Simulation summary

Task: estimate the r²SCAN molecular dynamics result for the recoil ejection of RuO from the surface of initially clean Ru(10-10) with 13.1 O atoms added per nm² (outward-normal kick to the whole RuO group incl. shared ligands, 8 Ru-Ru, 2 Ru-O and 2 O-Ru bonds to the surface, Ru 1.59 Å below the highest atom, 0.92 nm² cell, 0 K, single trajectory at 10.74 eV recoil).
Answer: rise of the RuO (at 13.91 fs) 0.560 Å, rise of the RuO (at 27.79 fs) 1.06 Å, rise of the RuO (at 42.79 fs) 1.55 Å, rise of the RuO (at 59.58 fs) 2.05 Å, rise of the RuO (at 80.44 fs) 2.55 Å and rise of the RuO (at 107.44 fs) 3.02 Å